First-principles data

| formula | space group | system | experiment | functional | remark | result |
|---|---|---|---|---|---|---|
| hexagonal tin(II) selenide | P6_3/mmc, #194 | - | SnSe (orthorhombic distorted rock salt, Pnma): density = 6.18 g/cm³ (300 K) | DFT (PBE) | - | mass per unit volume 5.795 g/cm^3; mean nearest-neighbour (NN) spacing 3.054 Å; cell parameter a 4.176 Å; unit-cell parameter c 7.500 Å; average nearest-neighbor distance at the 6-coordinate Sn site 3.054 Å |
| chalcopyrite CuAlS2 | I-42d | - | density = 3.47 g/cm³ (chalcopyrite), a = 5.323, c = 10.44 Å (chalcopyrite, 298 K) | DFT (PBE) | - | mass per unit volume 3.419 g/cm^3; mean nearest-neighbour (NN) spacing 2.291 Å; cell parameter a 5.337 Å; unit-cell parameter c 10.55 Å; average nearest-neighbor distance at the 4-coordinate S site 2.302 Å |
| trigonal ordered In0.75Al0.25P | P3m1, #156 | - | - | DFT (PBEsol) | - | mass per unit volume 4.270 g/cm^3; mean nearest-neighbour (NN) spacing 2.473 Å; cell parameter a 4.074 Å; unit-cell parameter c 13.40 Å; mean first-shell distance ⟨R⟩ for the P site 2.498 Å |
| wurtzite InAs | P63mc | - | a = 4.274 Å (wurtzite); InAs (F-43m): density = 5.66 g/cm³ (given as specific gravity) | DFT-LDA | - | mass per unit volume 5.758 g/cm^3; mean nearest-neighbour (NN) spacing 2.608 Å; cell parameter a 4.252 Å; unit-cell parameter c 6.991 Å; average nearest-neighbor distance at the 4-coordinate As site 2.610 Å |
| cubic zinc(II) selenide | - | -1.2% uniaxial strain along [110] | unstrained ZnSe (cubic, F-43m): density = 5.264 g/cm³ (single crystal, 300 K) | DFT (PBEsol) | - | mass per unit volume 5.376 g/cm^3; mean nearest-neighbour (NN) spacing 2.435 Å; minimum distance from Se to its nearest neighbors 2.435 Å; longest Se–neighbour distance in the first coordination sphere 2.440 Å; strain averaged over the two transverse directions 0.357 % |
| trigonal MoTiC2 | P-3m1, #164 | - | - | DFT (PBEsol) | - | mass per unit volume 6.662 g/cm^3; mean nearest-neighbour (NN) spacing 2.189 Å; cell parameter a 3.010 Å; unit-cell parameter c 5.334 Å; average nearest-neighbor distance at the 6-coordinate Ti site 2.187 Å |
| Ru2NiCu2 | Immm | - | - | DFT (PBEsol) | - | mass per unit volume 10.64 g/cm^3; mean nearest-neighbour (NN) spacing 2.472 Å; cell parameter a 2.646 Å; cell length b 3.591 Å; unit-cell parameter c 12.74 Å; average nearest-neighbor distance at the 12-coordinate Ru site 2.597 Å |
| orthorhombic PdTiGe2 | Pmm2, #25 | - | - | DFT (PBEsol) | - | mass per unit volume 8.011 g/cm^3; mean nearest-neighbour (NN) spacing 2.632 Å; cell parameter a 3.138 Å; cell length b 3.664 Å; unit-cell parameter c 5.401 Å; average nearest-neighbor distance at the 10-coordinate Ti site 2.759 Å |
| 21R-silicon carbide | - | - | a = 3.08, c = 52.89 Å (21R); SiC (4-layer polytype, P63mc): density = 3.2 g/cm³ (ceramic, sintered, mixed 4H/6H, powder with 1.69 wt% O) | DFT (PBEsol) | - | mass per unit volume 3.216 g/cm^3; mean nearest-neighbour (NN) spacing 1.886 Å; cell parameter a 3.081 Å; unit-cell parameter c 52.89 Å; minimum pair distance r_min around Si sites 1.886 Å |
| orthorhombic Hf11VO24 | Pmm2, #25 | - | - | DFT (PBE) | - | mass per unit volume 9.777 g/cm^3; mean nearest-neighbour (NN) spacing 2.026 Å; cell parameter a 7.236 Å; cell length b 10.69 Å; unit-cell parameter c 5.266 Å; mean first-shell distance ⟨R⟩ for the Hf site 2.201 Å |
| cubic Pb2TiSnO6 | Fm-3m, #225 | +1% uniaxial strain along [001] | - | DFT (PBE) | - | mass per unit volume 8.457 g/cm^3; mean nearest-neighbour (NN) spacing 2.159 Å; minimum distance from Sn to its nearest neighbors 2.067 Å; longest Sn–neighbour distance in the first coordination sphere 2.090 Å; strain averaged over the two transverse directions -0.284 % |
| orthorhombic Mo3Ir | Pmm2, #25 | - | - | DFT (PBEsol) | - | mass per unit volume 13.31 g/cm^3; mean nearest-neighbour (NN) spacing 2.706 Å; cell parameter a 2.706 Å; cell length b 4.538 Å; unit-cell parameter c 4.880 Å; average nearest-neighbor distance at the 12-coordinate Mo site 2.768 Å |
| InSc5GaN7 | Cm | - | - | DFT (PBEsol) | - | mass per unit volume 5.389 g/cm^3; mean nearest-neighbour (NN) spacing 2.199 Å; cell parameter a 10.41 Å; cell length b 3.172 Å; unit-cell parameter c 9.518 Å; conventional unit-cell parameter β 95.76 degrees |
| PbZrO3 | I4/mcm | - | PbZrO3 (Pbam): density = 8.3 g/cm³ | DFT (PBEsol) | - | mass per unit volume 8.247 g/cm^3; mean nearest-neighbour (NN) spacing 2.198 Å; cell parameter a 5.776 Å; unit-cell parameter c 8.364 Å; average nearest-neighbor distance at the 8-coordinate Pb site 2.755 Å |
| tetragonal Li5ZrNAs2 | P4/mmm, #123 | - | - | r2SCAN meta-GGA | - | mass per unit volume 3.507 g/cm^3; mean nearest-neighbour (NN) spacing 2.251 Å; cell parameter a 5.655 Å; unit-cell parameter c 4.290 Å; average nearest-neighbor distance at the 2-coordinate Zr site 2.145 Å |
| Li2AgF6 | Cmmm | - | - | DFT (PBEsol) | - | mass per unit volume 3.897 g/cm^3; mean nearest-neighbour (NN) spacing 1.948 Å; cell parameter a 6.373 Å; cell length b 6.606 Å; unit-cell parameter c 9.544 Å |
| hexagonal Pt3Ni3GeSi2 | P-6, #174 | - | - | DFT (PBE) | - | mass per unit volume 12.36 g/cm^3; mean nearest-neighbour (NN) spacing 2.396 Å; cell parameter a 6.284 Å; unit-cell parameter c 3.498 Å; average nearest-neighbor distance at the 11-coordinate Pt site 2.700 Å |
| cubic bismuth orthosilicate | I-43d, #220 | -1.6% uniaxial strain along [001] | unstrained Bi4Si3O12 (eulytite, I-43d): density = 6.6 g/cm³ (298 K, specific gravity) | DFT (PBEsol) | - | mass per unit volume 6.876 g/cm^3; mean nearest-neighbour (NN) spacing 1.754 Å; minimum distance from Bi to its nearest neighbors 2.183 Å; longest Bi–neighbour distance in the first coordination sphere 2.200 Å; strain averaged over the two transverse directions 0.285 % |
| TaMo5N6 | Cm | - | - | DFT (PBE) | - | mass per unit volume 9.992 g/cm^3; mean nearest-neighbour (NN) spacing 2.176 Å; cell parameter a 7.579 Å; cell length b 2.890 Å; unit-cell parameter c 11.53 Å; conventional unit-cell parameter β 101.4 degrees |
| Sc5RuN6 | P-3m1 | - | - | DFT (PBEsol) | - | mass per unit volume 5.273 g/cm^3; mean nearest-neighbour (NN) spacing 2.199 Å; cell parameter a 3.166 Å; unit-cell parameter c 14.87 Å; average nearest-neighbor distance at the 6-coordinate Ru site 2.106 Å |
| monoclinic TiPtS2Se2 | P2/m, #10 | - | - | PBE+D3(BJ) | - | mass per unit volume 6.523 g/cm^3; mean nearest-neighbour (NN) spacing 2.456 Å; cell parameter a 5.676 Å; cell length b 3.545 Å; unit-cell parameter c 5.899 Å; conventional unit-cell parameter β 94.17 degrees |
| trigonal Pb3C2Ge | P3m1, #156 | - | - | rev-vdW-DF2 | - | mass per unit volume 8.663 g/cm^3; mean nearest-neighbour (NN) spacing 2.399 Å; cell parameter a 3.710 Å; unit-cell parameter c 23.10 Å; mean first-shell distance ⟨R⟩ for the Pb site 2.301 Å |
| tetragonal Fe2RuNi | P4/mmm, #123 | - | - | DFT (PBE) | not the ground state | mass per unit volume 9.220 g/cm^3; mean nearest-neighbour (NN) spacing 2.504 Å; cell parameter a 3.001 Å; unit-cell parameter c 10.86 Å; average nearest-neighbor distance at the 14-coordinate Ru site 2.727 Å |
| trigonal B2NAs | P3m1, #156 | - | - | DFT (PBEsol) | - | mass per unit volume 4.750 g/cm^3; mean nearest-neighbour (NN) spacing 1.720 Å; cell parameter a 2.986 Å; unit-cell parameter c 5.005 Å; average nearest-neighbor distance at the 4-coordinate As site 1.969 Å |
| YN | P4/nmm | - | YN (Fm-3m): density = 5.89 g/cm³ (X-ray density) | DFT (PBEsol) | - | mass per unit volume 5.704 g/cm^3; mean nearest-neighbour (NN) spacing 2.278 Å; cell parameter a 4.213 Å; unit-cell parameter c 3.375 Å; minimum pair distance r_min around Y sites 2.278 Å |
| tetragonal BaPbHf2O6 | I-42m, #121 | - | - | DFT (PBE) | - | mass per unit volume 9.134 g/cm^3; mean nearest-neighbour (NN) spacing 2.232 Å; cell parameter a 5.881 Å; unit-cell parameter c 8.383 Å; average nearest-neighbor distance at the 12-coordinate Pb site 2.951 Å |
| CsCl-type table salt | - | - | NaCl (halite, Fm-3m): density = 2.165 g/cm³ (298 K) | DFT (PBE) | - | mass per unit volume 2.264 g/cm^3; mean nearest-neighbour (NN) spacing 3.031 Å; cell parameter a 3.499 Å; minimum pair distance r_min around Na sites 3.031 Å |
| tetragonal NiCu8Pt3 | I-4m2, #119 | - | - | DFT (PBEsol) | - | mass per unit volume 12.97 g/cm^3; mean nearest-neighbour (NN) spacing 2.575 Å; cell parameter a 3.692 Å; unit-cell parameter c 21.66 Å; mean first-shell distance ⟨R⟩ for the Pt site 2.701 Å |
| orthorhombic ordered ZnS0.25Se0.5Te0.25 | Aem2, #39 | - | - | DFT (PBE) | - | mass per unit volume 4.990 g/cm^3; mean nearest-neighbour (NN) spacing 2.456 Å; cell parameter a 8.182 Å; cell length b 8.173 Å; unit-cell parameter c 11.53 Å |
| tetragonal tungsten monoboride | - | - | density = 15.3 g/cm³ (α, MoB type), a = 3.115, c = 16.92 Å (α-MoB type, tetragonal) | DFT (PBE) | - | mass per unit volume 15.43 g/cm^3; mean nearest-neighbour (NN) spacing 2.110 Å; cell parameter a 3.142 Å; unit-cell parameter c 16.98 Å; average nearest-neighbor distance at the 7-coordinate W site 2.358 Å |
| cubic BaF2 | Fm-3m | -1% biaxial strain in the (110) plane | unstrained BaF2 (Fm-3m): density = 4.89 g/cm³ (printed as specific gravity) | DFT (PBE) | - | mass per unit volume 4.749 g/cm^3; mean nearest-neighbour (NN) spacing 2.700 Å; minimum distance from F to its nearest neighbors 2.700 Å; longest F–neighbour distance in the first coordination sphere 2.721 Å; perpendicular strain ε_⊥ along the (110) normal 0.896 % |
| cubic cesium lead trichloride | - | - | density = 4.168 g/cm³ (cubic perovskite, 323 K, X-ray), a = 5.605 Å (cubic) | DFT (PBEsol) | - | mass per unit volume 4.212 g/cm^3; mean nearest-neighbour (NN) spacing 3.034 Å; cell parameter a 5.604 Å; average nearest-neighbor distance at the 6-coordinate Pb site 2.802 Å |